LiVO(PO4) (space group Cmme) / r²SCAN+U / average voltage for complete lithium deintercalation: 3.72 V
LiV(PO4)F (space group P-1) / r²SCAN+U / average voltage for complete lithium deintercalation: 3.82 V